Calculated properties

Formula; Symmetry; Case; Theory; Remark; Result
Ba-doped, O-deficient tetragonal Hf0.5Zr0.5O2 (P42/nmc) with Ba on 3.12% of cation sites and compensating vacancies on 1.56% of O sites; -; -3% biaxial strain relative to the polar phase's (001) plane, lowest-energy orientation for this phase, one Zr16Hf15BaO63 SQS cell; HSE06 on r2SCAN+rVV10 geometries; "not checked against measurements; the tetragonal cell is distorted, and is tetragonal only on average"; "HOMO energy relative to the polar Pca2_1 film, anion-aligned -0.06 eV; CBM position referenced to the CBM of the polar Pca21 film, using anion alignment 0.08 eV"
m-ZrO2; -; defect pair of a Sc substitutional on Zr and an O-site vacancy, charge 0, spin 1/2, on the O site with 3 Zr at a mean 2.09 Å, about C1 symmetry, nucleus: Zr with 6 O at 2.04 to 2.26 Å, with the most spin; PBEsol on HSE06 geometries; -; site spin magnetisation (Voronoi-cell integration) 0.294 electrons
Ge; Fd-3m; Ga on Ge's site at the 90° Shockley partial, Burgers vector 1/6⟨112⟩, line along ⟨110⟩, glide plane (111), core structure: glide set, with the single-period reconstruction, one defect per 16.1 Å of line; r2SCAN; -; "dNN(Ga) at the dislocation core, q = -1 2.45 Å; Löwdin charge on Ga at the dislocation core in charge state -1 -0.10 e; distance from the dislocation core center to the most stable site, q = -1 3.5 Å; excess Voronoi volume of its most stable site in the clean dislocation core, for charge state -1 7.0 %"
Cl-covered monoclinic HfO2(-111), 9.2 Cl atoms/nm²; -; reaction Hf* + 4 Cl* + Hacnac(g) → Hf vacancy + HfCl3(acnac)(g) + HCl(g) (acnac = 4-iminopent-2-en-2-olate) at a top Hf atom (originally bonded to 4 O and 3 Cl), 1.31 nm² surface cell; ωB97M-V//r2SCAN+rVV10; "r2SCAN+rVV10 missed its lab check on which materials etch; includes the strain of a crowded layer; may include a rearrangement of the surface"; energy of the overall reaction per atom removed 1.26 eV
thermal ALD of NiSi on Ni/Si-terminated NiSi(010) (axes b < a < c) from Ni(iPr-amd)2, then SiH2Cl2; -; doses: 10 Pa for 2 s then 100 Pa for 10 s, with 5 s purges, iPr-amd: N,N'-diisopropylacetamidinate; a mean-field microkinetic model on rev-vdW-DF2 (worse than guessing on published processes); "this model missed its lab check; growth from the precursor alone may be false; the precursor already loosens a ligand as it lands; the model has no sink for the precursor's carbon, so any that stays limits growth; some by-products' volatility is assumed; saturation is unsure, as dense layers rebuild the surface; no growth of NiSi, with solid C favoured; that may be false, as this functional puts deposition too far uphill"; "net areal density of Ni atoms added per cycle at 100 °C 0.00 atoms/nm²; net areal density of Si atoms added per cycle at 100 °C 0.00 atoms/nm²; net areal density of Ni atoms added per cycle at 200 °C 0.00 atoms/nm²; net areal density of Si atoms added per cycle at 200 °C 0.00 atoms/nm²"
V2AlC; #194; Mo substitutional on vanadium; RPBE on r2SCAN geometries; not checked against measurements; dissolution energy of Mo with elemental bulk Mo and V as reference states 0.61 eV
3C-SiC; #216; vanadium substitutional on Si, total magnetic moment 0 μB for q = +1 and 1 μB for q = 0; HISS; such values missed their lab check; "PL FWHM (0 K, electron capture, initial charge +1) 0.45 eV; emission linewidth at 0 K for hole capture by the 0 charge state 0.43 eV"
LiF(100); -; ligand transfer F* + TiBr4 → Br* + TiFBr3, which hands Br to a top Li atom (originally bonded to 5 F), 1.18 nm² cell; r2SCAN+rVV10; the saddle covers only part of the step; "transition-state Bader charge of the reacting Li atom 0.91 e; transition-state Bader charge of the reacting F atom -0.91 e; transition-state Bader charge of the reacting Ti atom 1.90 e; transition-state Bader charge of the reacting Br atom -0.48 e"
one H2 molecule + free-standing holey graphene (ten-atom vacancy of two fused rings, 8 rim atoms each decorated with a single H); -; -; RPBE-D3(0) on r2SCAN+rVV10 geometries; "r2SCAN+rVV10 missed its lab check on the few such cases measured; partly strain, at r2SCAN+rVV10's lattice constant; this method shows no barrier at that structure"; penetration barrier relative to the physisorption minimum -0.013 eV
(CH3)2NNH2* decomposition into N(CH3)2* and NH2* on the Ru(0001) surface carrying 1.9 chd per nm²; -; 1.59 nm² cell, chd: 1,3-cyclohexadiene; optB88-vdW//rev-vdW-DF2; "the same calculation in rev-vdW-DF2 missed its lab check on clean surfaces' barriers; the clean surface's cell may differ in width"; coverage-induced shift of the transition-state energy from its clean-surface value, both relative to the gas phase 0.33 eV
gaseous Te(OH)(OtBu); -; name: (tert-butoxo)(hydroxo)tellurium; r2SCAN-D4//ωB97X-D3(BJ); not checked against measurements; "VIE 7.87 eV; adiabatic IP 7.61 eV; adiabatic electron affinity 1.22 eV; first VDE of the corresponding monoanion 2.53 eV"
amorphous indium-zinc oxide (1:2 In:Zn); -; "H atom (neighbours Zn at 1.67 Å (which has 3 O), Zn at 1.83 Å (3 O); nearest O at 2.87 and 3.06 Å) at an O vacancy holding one H (charge +1; as H on metal; the missing O was bonded to 4 Zn; nearest metals Zn at 1.9 Å, Zn at 1.9 Å, Zn at 2.4 Å, Zn at 3.1 Å and Zn at 3.2 Å)"; HSE06 on r2SCAN geometries; "such values missed their lab check, which had only other elements; a learned potential made the glass"; "²H quadrupole coupling constant C_Q 0.057 MHz; η (EFG) 0.36"
P42/nmc-phase HfO2 containing Y on 12.5% of cation sites and compensating vacancies on 3.12% of O sites, with the dopants grouped on neighbouring sites; -; Hf28Y4O62 periodic cell, no epitaxial constraint, relaxed lattice; HSE06 on r2SCAN+rVV10 geometries; the same calculation in r2SCAN+rVV10 missed its lab check; energy relative to the polar orthorhombic Pca2_1 phase -1.3 meV per formula unit
fourth intermediate in the aqueous cleavage of the Si-N bond of Si(NH2)3-NHSiH3 (a cluster model of silicon nitride) by water (helped by H3PO4); -; "3 further explicit waters, etchant at 1 mol/L, associative path; at this point: adduct"; B3LYP-D4/C-PCM; -; bond angle between the newly attached and departing groups 91 degrees
Ni; #225; pure shear stress on the (111) plane in the [-1-12] direction; PBEsol; -; "Ni–Ni distance for the most elongated Ni–Ni neighbor pair under 0% shear strain 2.450 Å; Ni–Ni distance for the most elongated Ni–Ni neighbor pair under 1.4% shear strain 2.458 Å; Ni–Ni distance for the most elongated Ni–Ni neighbor pair under 3.5% shear strain 2.471 Å; Ni–Ni distance for the most elongated Ni–Ni neighbor pair under 7% shear strain 2.497 Å; Ni–Ni distance for the most elongated Ni–Ni neighbor pair under 10.5% shear strain 2.528 Å; Ni–Ni distance for the most elongated Ni–Ni neighbor pair under 14% shear strain 2.564 Å"
non-crystalline As2Se3; -; reaction As-Se + HCl → As-Cl + H-Se of one molecule with one As-Se bond, for one 2.42 Å As–Se bond chosen for its low-energy transition state, attacked As coordinated by 3 Se, leaving Se by 2 As, As–Se–As angle 105°; transition-state theory on r2SCAN+rVV10; "not checked against measurements; a learned potential made the glass; the attacked bond doesn't fully break; no tunnelling or back reaction"; "decadic logarithm of the kinetic prefactor in s⁻¹ with the zero-point vibrational term at 25 °C 12.9; log10 of the rate constant in s⁻¹ from the pre-reaction complex at 400 °C 7.9; log10 per-bond rate (s⁻¹, equilibrated with 1 bar of gas, 400 °C) 3.4; decadic logarithm of the kinetic prefactor in s⁻¹ with the zero-point vibrational term at 400 °C 12.9; log10 of the rate constant in s⁻¹ from the pre-reaction complex at 900 °C 10.0; log10 per-bond rate (s⁻¹, equilibrated with 1 bar of gas, 900 °C) 4.5"
W2C; #162; O at a vacancy trap on the W sublattice, relative to the vacancy-free host, O adjacent to 3 W and 1 C, H2O as O source and H2 as by-product, pure W as reservoir for the removed W; RPBE on rescaled r2SCAN geometries; not checked against measurements; "energy of solution ΔE_sol (ZPE not included) 2.50 eV; E_sol incl. r2SCAN ZPE 2.30 eV"
polar orthorhombic (Pca21) Hf0.5Zr0.5O2; -; (011)-oriented film at -1% epitaxial strain, biaxial, one Hf16Zr16O64 special quasirandom structure, uniform switching through the Pbcm phase, oxygen ions passing through the cation planes; r2SCAN; "the same calculation in r2SCAN+rVV10 missed its lab check; real films switch at far lower fields"; "ideal coercive field from the steepest point of the switching energy profile, forward 16.7 MV/cm; intrinsic coercive field for backward switching, from the steepest slope of the energy path 16.8 MV/cm"
clean AlN(10-10) slab; -; "C atom (bonded to H and 2 C; 3.0 Å above the adsorbate-free surface's top heavy atom) of adsorbed Pt(MeCp)Me3 (with a ligand detached from its metal), coverage 1.08 × 10¹⁴ cm⁻²"; r2SCAN on r2SCAN+rVV10 geometries; partly dissociated, with a bond stretched by over 18%; "atoms-in-molecules (AIM) charge on C in the ground state -0.17 e; QTAIM charge of C in the presence of the core hole, including the hole's charge -1.20 e; screening electrons gained by the adsorbate with the core hole (Bader count, which overstates charge transfer) 0.23"
cyclo[CH(SiCl3)CHCHCHCH]* + * → cyclo[CH(SiCl2)CHCHCHCH]* + Cl* on Ti5Si3(0001) (Si/Ti-terminated); -; -; optB88-vdW//rev-vdW-DF2; "not checked against measurements; the program warned about an electronic state"; reaction energy relative to isolated adsorbed species, without coadsorbate interactions -2.68 eV
amorphous In-Ga-Zn-O (In:Ga:Zn = 4:1:1); -; "Ga atom (bonded to 4 O; 3.86 Å from the defect) at an O vacancy (charge +2; the missing O was bonded to 2 In, 1 Ga and 1 Zn; nearest metals Zn at 2.2 Å, Ga at 2.3 Å, In at 2.5 Å, In at 2.5 Å and Ga at 3.2 Å)"; HSE06 on r2SCAN geometries; "such values missed their lab check; a learned potential made the glass; includes a lasting rearrangement of the glass"; ⁷¹Ga C_Q 10.7 MHz
Co; #194; freestanding 1.19 nm thick membrane with (0001) surface orientation, made, 6 atomic planes, ordered array of 9.6 N adatoms per nm² on the upper surface, at 300 K, current flow in the [1-100] direction; r2SCAN on rescaled PBEsol geometries; not checked against measurements; "ballistic electrical conductance per unit transverse length 13.4 G₀/nm; G_ballistic/A 0.867 ×10¹⁵ S/m²; ballistic conductance per area normalized to the bulk value 0.842; σ/σ_bulk in the constant relaxation time approximation with τ = τ_bulk 0.598; majority-spin ballistic conductance fraction G_maj/(G_maj + G_min) 50 %"
MoOCl3* → MoCl3* + O* on Mo(110) already carrying 10.7 × 10¹⁴ H adatoms/cm²; -; surface cell area 1.12 nm²; harmonic transition-state theory on r2SCAN+rVV10//rev-vdW-DF2; "the same calculation in rev-vdW-DF2 missed its lab check on clean surfaces' barriers; it may split as it lands; may be too fast, as any rise to the separated fragments isn't counted"; "log10(kf/s⁻¹) at 200 °C 7.9; log10(kf/s⁻¹) at 300 °C 8.7; log10(kf/s⁻¹) at 400 °C 9.3"
reaction AlH(dmap)* → AlH* + dmap* on Al-terminated Ni2Al3(10-11); -; dmap: 1-dimethylamino-2-propoxide; rev-vdW-DF2; this method puts whole depositions too far uphill; reaction energy relative to isolated adsorbed species, without coadsorbate interactions -0.15 eV
hydroxylated α-phase Al2O3(0001) at 15.3 bridging OH per nm²; -; "reaction O-H* + (O)2SiCl2* → (O)3SiCl* + HCl (later ligand exchange; following O-H* + SiCl4 → O-SiCl3* + HCl and then O-H* + O-SiCl3* → (O)2SiCl2* + HCl; the grafted Si is bonded to two O of the surface), 1.37 nm² supercell"; rev-vdW-DF2//r2SCAN+rVV10; not checked against measurements; "reaction energy ΔE with the products at infinite separation 0.58 eV; energy of reaction to the adsorbed products, without desorption 0.15 eV; desorption energy of the gas-phase product 0.44 eV"
elementary step BH3* ⟶ BH2* + H* on a Rh(111) surface precovered with hexafluoroacetylacetonate at 1.3 nm⁻²; -; 1.57 nm² cell, hfac: hexafluoroacetylacetonate; harmonic transition-state theory on RPBE//rev-vdW-DF2; any barrier to entering the layer is left out; log10 of the unblocked reaction probability per gas-surface encounter at 300 °C (no blocking by the layer) 0.0
H2O2* → OOH* + H* on Ir(111) already carrying 7.8 × 10¹⁴ Cl adatoms/cm²; -; surface cell area 1.03 nm²; harmonic transition-state theory on r2SCAN+rVV10//rev-vdW-DF2; "the same calculation in rev-vdW-DF2 missed its lab check on clean surfaces' barriers; the layer rearranges into a higher form than its reference, and a lower one may exist; the search may have missed a lower arrangement of the layer; may be too fast, as any rise to the separated fragments isn't counted; a reactant or product has no intact minimum"; "log10(kf/s⁻¹) at 200 °C 2.8; log10(kf/s⁻¹) at 300 °C 4.6; log10(kf/s⁻¹) at 400 °C 5.9; log10 of the unblocked reaction probability per gas-surface encounter at 300 °C (no blocking by the layer) -5.9"
Ar solute at the Σ3 (111)[1-10] STGB in fcc Cu; -; area per solute atom of 0.66 nm²; RPBE; only its sign in r2SCAN was checked against measurements; solute-induced change in the work of separation per solute atom in the Rice-Wang model, lowest-energy site on either fracture surface (negative = embrittling) -5.82 eV
MgO; Fm-3m; Rh on Mg's site, charge 0, spin 1/2, about D4h symmetry, nucleus: Mg with 6 O at 2.09 to 2.10 Å, 4.22 Å from the atom with the most spin, mean of 4 alike; r2SCAN on HSE06 geometries; the isotropic part lacks core polarization; "²⁵Mg isotropic hyperfine coupling constant -0.77 MHz; b(²⁵Mg) = (A∥ − a)/2 -0.10 MHz"
amorphous In-Zn oxide (In:Zn = 1:5); -; "Zn atom (bonded to 4 O; 3.73 Å from the defect) at an O vacancy (charge +2; the missing O was bonded to 4 Zn; nearest metals Zn at 1.9 Å, Zn at 2.2 Å, Zn at 2.5 Å, Zn at 2.5 Å and Zn at 3.3 Å)"; r2SCAN; "such values missed their lab check; a learned potential made the glass"; "⁶⁷Zn quadrupole coupling constant (C_Q) 22.3 MHz; η (EFG) 0.21"
α-quartz GeO2; P3121; F on O's site next to a vacancy of O, charge 0, spin 1/2, about C1 symmetry, nucleus: Ge with 2 O at 1.78 to 1.79 Å, 2.77 Å from the atom with the most spin; r2SCAN on HSE06 geometries; "this charge is never the stable one; the isotropic part lacks core polarization"; "a_iso(⁷³Ge) -467 MHz; ⁷³Ge axial hyperfine parameter b (defined by A∥ = a + 2b) -11.9 MHz"
InAl3P4; #215; N substitutional on P, alloy with an ordered atomic arrangement; HSE06; -; only stable charge state 0.00 e